Mn₄B₆O₁₃ [#217] by r²SCAN+U => density 3.71 g/cm³, energy above competing phases -2 meV/atom